DFT results

## trigonal Ga6P4AsSb (P3m1)
DFT-PBEsol results
remark: without LO-TO splitting
highest optical phonon frequency at Γ: 364 1/cm

## trigonal Pt-Ni-Cu-Al compound PtNiCuAl3 (P3m1)
EAM (force field) results
remark: without LO-TO splitting
highest optical phonon frequency at Γ: 293 1/cm